Simulation summary

Sn$_2$Ge$_5$Si$_5$ [#115], neutral Ge antisite on the Si site (next to 4 Sn), pure-element reservoirs, 48-atom supercell / SevenNet-0 (machine-learned potential) / defect formation energy -0.21 eV
Al$_5$NAs$_4$ [#8], (010) surface, 3.8 Å slab / HISS / computed smallest direct gap 3.103 eV
LiMnCl$_3$ [#148] / DFT-PBEsol / largest spin moment on one atom 4.417 μB
ScFe$_4$Ga [#216], Co-on-Fe substitution, 1 out of 16 / DFT-PBEsol / density of states within about 0.4 eV of the Fermi level 0.825 states/eV per atom / spin polarisation near the Fermi level -10.74 % / net spin moment of the cell 24.22 μB / largest spin moment on one atom 1.730 μB
HfFe2Ni3 [Imm2] / rVV10 / net moment 0.88 μB per atom
AuRhO$_2$ [#194], neutral Au antisite on the Rh site, pure-element reservoirs, 32-atom supercell / SevenNet-l3i5+D3(BJ) (machine-learned potential) / defect formation energy 2.46 eV
CuZnOS [P3m1], (11-20) surface, 10.0 Å film / DFT-PBEsol / density of states within about 0.2 eV of the Fermi level 0.523 states/eV per atom
L-Mg$_2$NF, As-on-N substitution, 1 out of 10 / mBJ / computed widest gap near the Fermi level 3.818 eV / computed gap between filled and empty levels 3.818 eV
Al$_2$Si$_2$O$_7$ [#14], (010) surface, 9.3 Å slab / N12-SX (remark: doubtful: it includes the strain energy of another functional's geometry) / surface energy 1.16 J/m²
Pd$_4$In$_3$Al [#123], Mg-on-In substitution (next to 1 Al, 5 In and 8 Pd), 1 out of 12 / DFT-HSE06 / density of states within about 0.4 eV of the Fermi level 0.243 states/eV per atom
CoNi$_5$Cu$_4$ [#123], (110) surface, 3.5 Å slab / DFT-PBEsol / work function 5.00 eV
AgNiPtO$_4$ [#74] / BEEF-vdW / density of states within about 0.4 eV of the Fermi level 0.230 states/eV per atom / spin polarisation near the Fermi level 74.41 % / largest spin moment on one atom 0.802 μB
Ta$_2$Co$_3$Au$_2$ [#166], (0001) surface, 19.9 Å slab / DFT (LDA) / work function 5.37 eV
YTl$_2$InBr$_6$ [#146], Pb-on-In substitution, 1 out of 4 / DFT-PBEsol / net spin moment of the cell 1 μB / largest spin moment on one atom 0.311 μB
Ti$_3$VC$_2$N$_2$ [#12] / r2SCAN+D3(BJ) / volume 9.4 Å³ per atom
CsHg$_2$TlTeSe$_3$ [#1] / PET-MAD-S 1.6+D3(BJ) (machine-learned potential) / shear modulus (Hill average) 7.95 GPa / Young's modulus (Hill average) 20.36 GPa / highest zone-centre vibration of the computed cell 237.6 cm⁻¹ / energy of mixing from CsHg2TlTe4 and CsHg2TlSe4 in the I222 structure 3.923 meV/atom / Poisson's ratio (Hill average) 0.280 / longitudinal speed of sound in a polycrystal 2.019 km/s
Cd$_3$HgSe$_4$ [#31], Au-on-Hg substitution, 1 out of 4 / DFT-PBEsol / substitution energy 1.35 eV
Mo$_2$C [#166], (11-20) surface, 7.4 Å slab / DFT-HSE06 / computed band gap 0.00 eV [experimental value: bulk MoC0.5 (alloy, β, hexagonal, P63/mmc): band gap 0 eV (a metal, no gap)]
Ti$_2$FeRuAl$_4$ [#115] / DFT-HSE06 / volume 13.6 Å³ per atom
VPt2S6 [P-3m1], Cr substituting for V, 1 in 4 / DFT-r2SCAN (remark: doubtful: it includes the strain energy of another functional's geometry) / substitution energy 0.55 eV
Y$_4$CoCu$_3$ [#25], Mn-on-Co substitution, 1 out of 4 / PET-OMat-S (machine-learned potential) / substitution energy 0.78 eV
La$_2$InGe [#38], neutral missing Ge atom, pure-element reservoirs, 28-atom supercell / PET-OMAD-S (machine-learned potential) / defect formation energy 2.18 eV
Co$_5$Pt$_6$Cu [#65], (010) surface, 17.1 Å slab / DFT-PBEsol / surface energy 2.62 J/m²
Hg3Se2Te [Pmm2], Al substituting for Hg (site 4 of 4), 1 in 12 / mBEEF (remark: doubtful) / substitution energy -1.16 eV